At the DFT-r2SCAN level, scandium indium aluminum nitride (ScInAl2N4) (#115) (at 5 GPa) shows a lowest optical phonon frequency at Γ (imaginary shown as negative) of 116.7 cm⁻¹, a lattice thermal conductivity (κxx + κyy + κzz)/3 at 300 K of 67.37 W/(m·K), an in-plane (⊥ c) lattice thermal conductivity at 300 K of 88.42 W/(m·K), a lattice thermal conductivity in the c direction at 300 K of 25.28 W/(m·K) and an isotopically pure lattice thermal conductivity κ_pure at 300 K, averaged over x, y and z of 67.63 W/(m·K).

At the DFT-HSE06 level, intermetallic ZrAlGa2 (#123) (on the lattice of ZrZnGa2) shows a lowest optical phonon frequency at Γ (imaginary shown as negative) of 127.7 cm⁻¹.